formula  space group  case  method  remark  net moment [μB/atom]
VHf<sub>2</sub>Y  Pmm2  -  DFT-PBE  -  0.4
Ni<sub>4</sub>Fe<sub>3</sub>  C2/m  -1% biaxial strain in the (100) plane  DFT-PBE  -  1.5
CrHf<sub>4</sub>N<sub>5</sub>  I4/m  -1% biaxial strain in the (001) plane  MS2  doubtful: the cells may be in different spin or electronic states, so their differences needn't come from the stated change  0.2
L11 CuNi  -  -  DFT-PBEsol  doubtful  0.0